Computed values

compound	symmetry	theory	remark	result
Ca3P6O6N8	P-3	r2SCAN	-	mean Ca Bader volume 13.0 Å3; mean P Bader volume 3.1 Å3; mean O Bader volume 14.9 Å3; mean N Bader volume 14.6 Å3
YSb2	Cmce	r²SCAN+rVV10	metallic, and in good metals electrons carry most of the heat	B/G 1.89; speed of longitudinal sound waves 4.10 km/s; vt 2.28 km/s; Debye velocity 2.54 km/s; Debye temperature TD 250 K; glass limit of κ_lat 0.53 W/mK